Simulation summary

* B$_{3}$N$_{2}$P (space group I-4m2, #119): PBEsol+D3(BJ) (remark: doubtful: it includes the strain energy of another functional's geometry) heat of formation -0.67 eV per atom